Calculated properties

Formula & Symmetry & Method & Result \\
\hline
Mg$_{2}$RuGa & P6$_{3}$/mmc & HSE06 & theoretical band-gap energy 0.0 eV \\
pentacopper silicide (Cu$_{5}$Si) & P-62m & PET-OMat-S (machine-learned potential) & E$_{form}$ -0.1 eV per atom \\
CaYLiS3 & C2/m & PBEsol & effective mass of electrons 0.39 m_0 \\
Cd$_{5}$S$_{2}$Te$_{3}$ & I-4m2 & r2SCAN & theoretical band-gap energy 1.0 eV \\
Rh$_{3}$AsP & I2$_{1}$2$_{1}$2$_{1}$ & r2SCAN & lattice constant a 4.815 Å; b-axis lattice constant 4.822 Å; unit-cell edge length c 12.60 Å; density 9.414 g/cc; average nearest-neighbour interatomic distance 2.349 Å; shortest P–X distance (X in the first shell) 2.301 Å \\
MgCd$_{3}$Se$_{4}$ & P-43m & r2SCAN & S-wave velocity of the polycrystalline material 1.780 km s⁻¹; Debye temperature from elastic constants 196.1 K \\
D022 VPd3 & I4/mmm & r2SCAN & softest optical mode frequency at q = 0 (negative if unstable) 143.0 1/cm \\
Ba$_{3}$Sc$_{2}$ZrS$_{7}$O$_{2}$ & C2/m & MACE-MPA-0 (machine-learned potential) & Debye temperature from elastic constants 292.5 K \\
Cd$_{4}$SnSe$_{5}$ & I4/mmm & r2SCAN & density of states N(E) averaged over approximately E$_{F}$ ± 0.2 eV 0.136 states/eV per atom \\
Zr$_{2}$Pt$_{2}$PbSi & R3m & HSEsol & theoretical band-gap energy 1.2 eV \\
Ta$_{4}$CN & I-4m2 & AM05 & density of states N(E) averaged over approximately E$_{F}$ ± 0.2 eV 0.750 states/eV per atom \\
TlAlPAs & R3m & MS-PBEl & E$_{form}$ -0.2 eV per atom \\